Calculated properties

## CdZn3STe3 (Amm2)
OFR2 results
volume per atom: 27.0 Å3/atom

## NiAs-type AlP (P63/mmc), at 2 GPa
r2SCAN results
volume per atom: 15.7 Å3/atom